{"formula": "Cu", "sg": "Fm3̄m", "case": "decohesion at a (111) layer of silver atoms substituting for copper, 2.01 Ag atoms/nm² (1 per 9 primitive surface cells), charge-neutral supercell, cleaved between atomic layers 2.06 Å apart", "xc": "PBEsol on rescaled r2SCAN geometries", "remark": "the same calculation in r2SCAN missed its lab check", "relaxed ΔW_sep per Ag atom (bulk-to-surface E_seg, negative if embrittling) [eV]": -0.53, "relative change in relaxed work of separation with respect to the pure crystal [%]": -5.2}